With DFT-LDA, we obtain for CdYAsSe (R3m) an atomic volume of 30 A^3/atom.